Calculated properties

formula  case  functional  remark  result
reaction Ir(MeCp)(chd)* → Ir(chd)* + (MeCp)* on Ir(111) precovered with 5.6 CO per nm²  1.61 nm² cell, chd: 1,3-cyclohexadiene  r2SCAN+rVV10//rev-vdW-DF2  the same calculation in rev-vdW-DF2 missed its lab check on clean surfaces' barriers; includes a transfer of charge that depends on the cell, and is probably overstated; DFT didn't follow the whole path  activation barrier relative to the adsorbed reactant 0.76 eV
HCOOH(a) → CHOH(a) + O(a) on the Pt(111) facet  -  rev-vdW-DF2  this method missed its lab check  activation barrier relative to the adsorbed reactant 1.47 eV; energy of the activated complex relative to the reactant in the gas phase 0.86 eV
decomposition of adsorbed HCOOH to adsorbed HCO and adsorbed OH on Ru(0001) with 11.8 preadsorbed F atoms per nm²  surface cell area 1.02 nm²  r2SCAN+rVV10//rev-vdW-DF2  the same calculation in rev-vdW-DF2 missed its lab check on clean surfaces' barriers; the barrier may be too high, as the path starts above the reactants' lowest state  activation barrier relative to the adsorbed reactant 2.00 eV; reverse Ea relative to isolated adsorbed products 0.72 eV; energy of the activated complex relative to the reactant in the gas phase 0.52 eV; transition-state destabilisation relative to the clean surface, both energies referenced to the gas (positive = less stable) 1.31 eV
the reaction Si2Cl6* → 2 SiCl3* on Co/Si-terminated CoSi(100) precovered with 2.6 CH2CHCH2 per nm²  1.17 nm² cell  r2SCAN+rVV10//rev-vdW-DF2  the same calculation in rev-vdW-DF2 missed its lab check on clean surfaces' barriers; it may split as it lands; the slab's lower magnetic state isn't used  activation barrier relative to the adsorbed reactant 1.67 eV